First-principles data

According to DFT-r2SCAN, NaFeVTe3 (P21/m) has a nearest neighbours (Fe–Te) of 2.60 Å, a nearest neighbours (V–Te) of 2.76 Å and a nearest neighbours (Na–Te) of 3.19 Å. According to r2SCAN+rVV10, Sr₂La₄As₃N₂ (I4/mmm, No. 139) has a nearest neighbours (La–N) of 2.46 Å, a nearest neighbours (Sr–N) of 2.52 Å, a nearest neighbours (Sr–As) of 3.17 Å and a nearest neighbours (La–As) of 3.20 Å. At the DFT-r2SCAN level, ZrPd₆Pt (P4/mmm, No. 123) shows a nearest neighbours (Pd–Pd) of 2.78 Å, a nearest neighbours (Pd–Pt) of 2.78 Å and a nearest neighbours (Zr–Pd) of 2.78 Å. At the DFT-r2SCAN level, La₆NiGe₂ (P6̄2m, No. 189) shows a nearest neighbours (La–Ni) of 2.90 Å and a nearest neighbours (La–Ge) of 3.21 Å. At the DFT-r2SCAN level, Ca₆Ag₁₆N (Im3̄m, No. 229) shows a nearest neighbours (Ca–N) of 2.50 Å and a nearest neighbours (Ag–Ag) of 2.79 Å. According to r2SCAN+rVV10, SmTeI (Pmmn, No. 59) has a nearest neighbours (Sm–I) of 3.09 Å and a nearest neighbours (Sm–Te) of 3.10 Å. At the r2SCAN+rVV10 level, KNaSe5 (Cm) shows a nearest neighbours (Se–Se) of 2.37 Å, a nearest neighbours (Na–Se) of 3.11 Å and a nearest neighbours (K–Se) of 3.21 Å. According to DFT-r2SCAN, La₂Pt₂Sb (P4/mbm, No. 127) has a nearest neighbours (Pt–Pt) of 2.77 Å, a nearest neighbours (La–Pt) of 2.96 Å and a nearest neighbours (Pt–Sb) of 3.07 Å. According to r2SCAN+U, Cs₂LiCr₃F₁₂ (R3̄m, No. 166) has a nearest neighbours (Cr–F) of 1.87 Å, a nearest neighbours (Li–F) of 2.04 Å and a nearest neighbours (Cs–F) of 3.07 Å. According to DFT-r2SCAN, Hf4BN2 (Cmcm) has a nearest neighbours (Hf–N) of 2.21 Å and a nearest neighbours (Hf–B) of 2.38 Å. According to DFT-r2SCAN, MnCu₆Zn₅ (Immm, No. 71) has a nearest neighbours (Cu–Zn) of 2.51 Å and a nearest neighbours (Mn–Cu) of 2.57 Å. According to DFT-r2SCAN, Y₆CoAl₂ (Imm2, No. 44) has a nearest neighbours (Y–Co) of 2.77 Å, a nearest neighbours (Al–Al) of 2.93 Å and a nearest neighbours (Y–Al) of 3.10 Å.